{"compound": "MgIr2Zn3", "space_group": "Cmmm", "method": "r2SCAN meta-GGA", "states at the Fermi level per eV per atom of its element (Ir 5d)": 0.32, "states at the Fermi level per eV per atom of its element (Zn 3d)": 0.011}
{"compound": "VAgCaO₄", "space_group": "P2₁/m, No. 11", "method": "r2SCAN meta-GGA", "nearest neighbours (V–O) [Å]": 1.70, "nearest neighbours (Ag–O) [Å]": 2.10, "nearest neighbours (Ca–O) [Å]": 2.32}
{"compound": "C₈H₁₂BrN₃O₃S", "space_group": "P2₁, No. 4", "method": "r²SCAN+rVV10", "volume [Å³/atom]": 10}
{"compound": "CaIrBr6", "space_group": "C2/m", "method": "r²SCAN+rVV10", "electron effective mass [m_e]": 4.50}
{"compound": "AcTeCl", "space_group": "Pnma, No. 62", "method": "r²SCAN+rVV10", "mean Bader basin volume (Ac) [Å³]": 24.7, "mean Bader basin volume (Te) [Å³]": 41.6, "mean Bader basin volume (Cl) [Å³]": 25.8}
{"compound": "Bi₂Pd₄Sr", "space_group": "P4₂/mnm, No. 136", "method": "r2SCAN meta-GGA", "calculated band gap [eV]": 0.0}
{"compound": "ScZrIrCu", "space_group": "F-43m", "method": "r2SCAN meta-GGA", "states at the Fermi level [per eV per atom]": 0.72}
{"compound": "Cu₂Pt₃Cr", "space_group": "Cmmm, No. 65", "method": "r2SCAN meta-GGA", "electrons per atom (filled shells, Cr 3d)": 4.9, "band centre from the Fermi level (filled shells, Cr 3d) [eV]": -2.24, "electrons per atom (filled shells, Pt 5d)": 9.1, "band centre from the Fermi level (filled shells, Pt 5d) [eV]": -3.47, "electrons per atom (filled shells, Cu 3d)": 9.7, "band centre from the Fermi level (filled shells, Cu 3d) [eV]": -2.45}
{"compound": "AlCo₈Zr₃", "space_group": "P3m1, No. 156", "method": "r2SCAN meta-GGA", "log moment slope with log volume": 1.54, "hydrostatic bulk modulus [GPa]": 159}
{"compound": "CrIn₂Tl₂Cl₆", "space_group": "C2/m, No. 12", "method": "r²SCAN+U+rVV10", "sizes of spin moments (with spin-orbit coupling, Cr) [μB]": 3.45}
{"compound": "Zr2V3W", "space_group": "R-3m", "method": "r2SCAN meta-GGA", "formation energy [eV/atom]": 0.0}
{"compound": "AlZnRh₂Ca₂", "space_group": "Ibam, No. 72", "method": "r2SCAN meta-GGA", "volume [Å³/atom]": 20}